DFT results

DFT-r2SCAN predicts that Sc4Rh7Si6 [Im-3m] has a states at the Fermi level per eV per atom of its element (Sc 3d) of 0.63, a states at the Fermi level per eV per atom of its element (Rh 4d) of 0.33 and a states at the Fermi level per eV per atom of its element (Si 3p) of 0.32.
r2SCAN+rVV10 gives Y₅AgTe₄ (yttrium silver telluride) [I4/m, tetragonal] a states at the Fermi level per eV per atom of its element (Ag 4d) of 0.038, a states at the Fermi level per eV per atom of its element (Y 4d) of 0.49, a states at the Fermi level per eV per atom of its element (Te 5s) of 0.005 and a states at the Fermi level per eV per atom of its element (Te 5p) of 0.051.